- FeO4Pt [Imm2, #44]: r2SCAN density of electronic states g(E) within roughly 0.4 eV on either side of the Fermi level 0.210 states/eV per atom, largest local spin magnetic moment μ_spin 1.543 μ_B
- GaSb [Pa-3, #205], -1.6% biaxial strain parallel to (111): r2SCAN density of electronic states g(E) within roughly 0.4 eV on either side of the Fermi level 0.143 states/eV per atom, E_strained − E_unstrained 5.234 meV per atom, direction-averaged in-plane stress σip (positive for tension) -1.944 GPa